* orthorhombic intermetallic ScPtAuCu (space group Pmmm): rMS-RPBEl mean atomic volume 15.9 A^3/atom
* hexagonal NpP (neptunium monophosphide) (space group P63/mmc): r2SCAN (remark: doubtful: it relaxed to a cell whose proportions differ from the given one's by over 8%) mean atomic volume 25.2 A^3/atom
* rhombohedral zirconium titanium ruthenium nitride (Zr2Ti2Ru3N7) (space group R3m), -0.5% biaxial strain in the (0001) plane: HSE06 mean atomic volume 10.1 A^3/atom
* LaCoZn3 (space group Pm-3m), at 10 GPa: r2SCAN mean atomic volume 17.5 A^3/atom